We ran r²SCAN+D3(BJ)-ATM on a neutral Mg vacancy (site 1 of 3) in Mg3Cd5Te8 in Pm (32-atom cell) and found that its calculated widest gap near the Fermi level is 1.321 eV and its calculated gap between filled and empty levels is 0.000 eV.